Within rev-vdW-DF2, the reaction Ta(NH2)F4* → TaF4* + NH2* on N-terminated ε-TaN(10-11) (remark: an earlier saddle may be higher) is found to have a Ta-N distance in the transition state (breaking bond) of 3.56 Å, a magnitude of the transition state's imaginary frequency (rigid slab) of 109 cm-1, a net Bader charge on the adsorbate in the transition state of -0.79 e and a zero-point correction to the forward barrier of -0.07 eV.